Ga2NbSbO8 (space group Cm), neutral Ga vacancy (site 2 of 2), 36-atom cell; r2SCAN; M_tot per cell 3 Bohr magnetons; maximum spin magnetic moment on a single atom 0.827 Bohr magnetons
15R-silicon carbide, point defect N_C (site 2 of 5), 1 out of 20; PBEsol; substitutional energy -0.43 eV
In4S3 (space group Pnnm); r2SCAN+D4; heat of formation -0.64 eV/atom
aluminium sulfide (space group R3̄c), (0001) facet, 8.2 Å thick; LDA; E_vac − E_VBM 7.18 eV